We ran B3LYP on half-Heusler BiCoZr (-1.5% strain applied along the [110] axis) and found that its theoretical band gap is 1.82 eV.